Within HSE, rhombohedral GaCu$_{3}$Ca$_{2}$ (space group R-3m, no. 166) is found to have a density of states within about 0.4 eV of the Fermi level of 0.406 states/eV per atom.
Within RS-DDH, monoclinic HgZnBa$_{2}$O$_{4}$ (space group P2/m, no. 10) (1:1 superlattice) is found to have a calculated band gap of 4.88 eV.
cubic Zn$_{2}$Si (space group Fm-3m, no. 225) was studied in RPA@r2SCAN (remark: doubtful: it includes the strain energy of another functional's geometry), where its formation energy equals 0.15 eV per atom.
Within PET-OMat-S (machine-learned potential), MnFeCo2Si2 (space group Pmc21) (1 + 1 superlattice) is found to have a volume of 11.6 Å³ per atom.
Within EAM (force field), orthorhombic CoMoTaTi (space group Imm2, no. 44) (remark: doubtful: it relaxed to a cell whose proportions differ from the given one's by over 8%) is found to have a volume of 15.7 Å³ per atom.
Within r²SCAN, orthorhombic Al$_{2}$Pt$_{2}$NiTi (space group Amm2, no. 38) is found to have a lattice constant a of 3.922 Å, a lattice constant b of 3.858 Å, a lattice constant c of 11.20 Å, a density of 10.79 g/cm³, a mean distance to the nearest neighbour of 2.569 Å and a mean distance from Al to its 12 nearest neighbours of 2.695 Å.
tetragonal Mg$_{2}$GeSiN$_{4}$ (space group I-4, no. 82) was studied in HSE, where its density equals 3.852 g/cm³, its mean distance to the nearest neighbour equals 1.848 Å, its lattice constant a equals 4.632 Å, its lattice constant c equals 8.254 Å and its mean distance from Mg to its 4 nearest neighbours equals 2.087 Å.
hexagonal CuNiNa$_{2}$As$_{2}$ (space group P-6m2, no. 187) was studied in r²SCAN, where its lattice constant a equals 3.945 Å, its lattice constant c equals 8.859 Å, its density equals 4.423 g/cm³, its mean distance to the nearest neighbour equals 2.574 Å and its mean distance from Na to its 12 nearest neighbours equals 3.177 Å.